Formula; Symmetry; Case; Functional; Mean atomic volume [Å³ per atom]
LiKHI; No. 99; under biaxial strain of +3% in the (100) plane; GGA-PBE; 30